{"formula": "PuSn2Sb", "sg": "P4/mmm", "xc": "r2SCAN+rVV10", "volume [Å^3/atom]": 25.4}
{"formula": "Tl4NpO5 (thallium neptunium oxide)", "sg": "I4/m", "xc": "r2SCAN+U", "volume [Å^3/atom]": 19.4}